Computed values

compound  space group  case  measured  functional  calculated minimum direct band gap [eV]
GeHf₂O₈Ti  Cm  -  -  LDA  3.038
Cl₆Cs₂PbSn  P4/mmm  +2% biaxial strain in the (001) plane  -  HSE06  1.849
GeSi₁₁  Cm  -  -  LDA  0.542
B₂MgO₆Zr  R3̄  -  -  HSE06@PBE  6.609
AlO₄Ta  Cmc2₁  -3% uniaxial strain along [001]  -  LDA  2.950
As₂GaIn₃P₂  Cm  -1% uniaxial strain along [010]  -  HSE06@PBE  0.827
PtSe₈SnZr₂  -  isolated sheet  -  HSE06  0.947
NiAs-type BaO  P6₃/mmc  +1% biaxial strain in the (0001) plane, other dimensions held  unstrained BaO (NaCl type, Fm-3m): smallest direct gap 3.98 eV (single crystal, 2 K, direct gap at X point)  PBE+D3(BJ)  2.482